Simulation summary

Q: What does HSE06 give for the B_Hf defect in m-hafnium oxide (charge 0, spin 1/2, about C1 symmetry, nucleus: Hf with 7 O at 2.02 to 2.35 Å, 2.11 Å from the atom with the most spin)?
A: The atomic spin population (Voronoi partitioning) is -0.015 electrons, the spin-up minus spin-down s occupation in the atom's PAW sphere is -0.001 electrons and the d contribution to the site's PAW-sphere spin magnetisation is -0.014 electrons.

Q: What does rev-vdW-DF2//r2SCAN+rVV10 give for HfCl4 adsorbed on bare amorphous InGaZnO4 (coverage 0.86 per nm², intact) (remark: not checked against measurements; one small patch, and a learned potential made the glass)?
A: The adsorption energy, defined as E(adsorbate/surface) − E(surface) − E(free adsorbate) is -3.17 eV.

Q: What does LAK + Boltzmann transport with a constant mean free path give for Au5Sn (R32) (r²SCAN geometry) (remark: the same calculation in r2SCAN missed its lab check; the mean Hall coefficient's sign depends on the scattering that is assumed)?
A: The ordinary Hall coefficient for B ∥ a and ωcτ ≪ 1 at 295 K (RH < 0 for electrons) is -0.086 ×10⁻¹⁰ m³/C, the low-field ordinary RH (295 K, H ∥ c) is -0.042 ×10⁻¹⁰ m³/C and the ordinary RH at 295 K (low-field limit, directional average, negative if electron-like) is -0.071 ×10⁻¹⁰ m³/C.

Q: What does harmonic transition-state theory on RPBE//rev-vdW-DF2 give for scission of chemisorbed SiClF3 into adsorbed SiF3 and adsorbed Cl on CsCl-type RuSi(110) with Ru/Si termination (remark: the reactant is unbound in this method, so this means little)?
A: The decadic logarithm of the forward rate coefficient in s⁻¹ at 200 °C is 1.4, the decadic logarithm of the forward rate coefficient in s⁻¹ at 300 °C is 3.2 and the decadic logarithm of the forward rate coefficient in s⁻¹ at 400 °C is 4.5.